PBEsol ΔSCF on r²SCAN geometries predicts that the Mg–As complex (Mg_Ga–As_Ga) in AsGa (charge -1, atom: As with 4 As at 2.50 to 2.62 Å, part of the defect) (remark: such values missed their lab check; one k-point can split like atoms by about 0.3 eV; less sure, as charge may have moved towards the hole) has a core-level As 3d binding-energy shift (relative to the perfect crystal) of 0.45 eV.